First-principles data

CH7F5N6O2S (P-1), at 1 GPa by DFT-LDA -> CBM effective mass 4.91 mₑ
monoclinic CaGe4O9 (C2, monoclinic), +1% biaxial strain in the (010) plane by DFT (PBEsol) -> CBM effective mass 0.34 mₑ
monoclinic gallium bromide (GaBr2) (C2/m, monoclinic), at 3 GPa by HSE06 hybrid DFT -> CBM effective mass 0.33 mₑ
O3-NaCoO2 (R-3m), +1% uniaxial strain along [1-100] by DFT (PBEsol) (remark: doubtful) -> CBM effective mass 1.07 mₑ